Calculations on Ir 4f in In7GeIrO8 (F-43m, No. 216) (reference: iridium, in space group 225) with r²SCAN yield a core-electron binding energy (CEBE) measured from the VB top of 58.94 eV, a binding energy shift ΔEB of -1.86 eV, an initial-state component of the XPS chemical shift of -2.84 eV and a final-state relaxation component of ΔBE of 0.98 eV.
With r²SCAN, we obtain for MgSiAsP (I2_12_12_1, No. 24) an ε(0) of 10.5.
With r2SCAN+rVV10 and r2SCAN, we obtain for Ga4SnSb2Te (I-42m, No. 121) a highest longitudinal piezoelectric constant e of 0.34 C m⁻², a piezoelectric coefficient d33 maximized over crystal orientation of 4.4 pC/N, a highest piezoelectric d constant for shear deformation of 7.7 pC/N, a hydrostatic d coefficient magnitude of 0.0 pC/N, a maximum longitudinal piezoelectric voltage coefficient of 28.0 mV m/N and a maximum piezoelectric coupling k² for the thickness mode of 0.7 %.
With r²SCAN, we obtain for half-Heusler MgCuSb (F-43m) a Mg RMS displacement per axis at 0 K of 0.061 Å, a Cu RMS displacement per axis at 0 K of 0.046 Å and a Sb RMS displacement per axis at 0 K of 0.036 Å.